When N on C's site next to S on C's site in C in Fd-3m (charge +1, C3v symmetry) is calculated with r²SCAN, the interatomic distance d_N–C from the defect N, averaged over 3 adjacent C atoms is 1.445 Å, the interatomic distance d_S–C from the defect S, averaged over 3 adjacent C atoms is 1.674 Å and the net spin magnetic moment is 0 Bohr magnetons.